{"compound": "(100)-oriented intermetallic Ti₂Au₃ surface", "space_group": "P4/nmm, no. 129", "system": "d_slab = 10.1 Å", "method": "PBEsol", "near-Fermi-level density of states (DOS, window half-width ≈ 0.2 eV) [states/eV per atom]": 0.791, "spin polarization near the Fermi level [%]": 14.52, "maximum site-projected spin moment [μB]": 0.949}
{"compound": "BaSr4Ca", "space_group": "P4/mmm", "system": "(110) surface, 13.3 Å film", "method": "HSEsol", "remark": "doubtful: the cells may differ in a second way, such as a distortion that only some of them made, so their differences needn't come from the stated change", "near-Fermi-level density of states (DOS, window half-width ≈ 0.2 eV) [states/eV per atom]": 1.090}
{"compound": "intermetallic Ta₇Cr₆", "system": "slab cut parallel to the (101̄1) plane, thickness ≈ 8 Å", "method": "r2SCAN", "near-Fermi-level density of states (DOS, window half-width ≈ 0.2 eV) [states/eV per atom]": 1.058}
{"compound": "(110)-oriented ordered Mg₀.₂Zn₀.₈Rh surface", "space_group": "P4/mmm, no. 123", "system": "d_slab = 6.4 Å", "method": "BLYP", "near-Fermi-level density of states (DOS, window half-width ≈ 0.2 eV) [states/eV per atom]": 0.968}